Computed values

## LiAu2Sb2 [I4/mmm], at 2 GPa
GGA-PBEsol results
density of states within about 0.2 eV of the Fermi level: 0.392 states/eV per atom

## hexagonal TaAl2 [P6222]
DFT-LDA results
density of states within about 0.2 eV of the Fermi level: 0.699 states/eV per atom